First-principles data

With r2SCAN+rVV10, we obtain for La4SnAs2Te [P2/m, no. 10] a nearest neighbours (La–As) of 3.07 Å, a nearest neighbours (La–Sn) of 3.23 Å and a nearest neighbours (La–Te) of 3.26 Å.

With r2SCAN+rVV10, we obtain for Cs2AsS5 [P-1, no. 2] an electron mass (at 24° from a) of 0.58 m_e, an electron mass (at 12° from [11−1]) of 1.9 m_e and an electron mass (at 28° from b) of 6.4 m_e.

With r2SCAN, we obtain for YFePd6 [P4/mmm] a states at the Fermi level per eV per atom of its element (Y 4d) of 0.36, a states at the Fermi level per eV per atom of its element (Fe 3d) of 0.42 and a states at the Fermi level per eV per atom of its element (Pd 4d) of 0.46.

With r2SCAN, we obtain for Ti2Ru [Cmcm, no. 63] a resistivity times mean free path along worst axis of 15.3 ×10⁻¹⁶ Ω m².